Simulation summary

Crystal & Space group & Case & Functional & Result \\
\hline
Hf$_{3}$Zr$_{2}$VN$_{6}$ & P3m1, No. 156 & - & r²SCAN+D3(BJ) & N(E) within ~0.4 eV of E$_{F}$ 0.394 states/eV per atom \\
TiNi$_{3}$Ge$_{2}$ & P6$_{3}$/mmc, No. 194 & -0.8% uniaxial strain along [0001] & r2SCAN & N(E) within ~0.4 eV of E$_{F}$ 0.675 states/eV per atom; elastic strain energy 0.523 meV atom⁻¹; uniaxial stress (+ tensile, − compressive) -1.748 GPa \\
SnCu$_{3}$O$_{4}$ & Amm2, No. 38 & - & PBEsol & N(E) within ~0.4 eV of E$_{F}$ 0.577 states/eV per atom; relative energy vs. I$\bar{4}$2m ordering 11.32 meV atom⁻¹ \\
Sr$_{2}$Mn$_{3}$Sb$_{2}$O$_{2}$ & I4/mmm, No. 139 & no spin & MS-PBEl & N(E) within ~0.4 eV of E$_{F}$ 0.965 states/eV per atom \\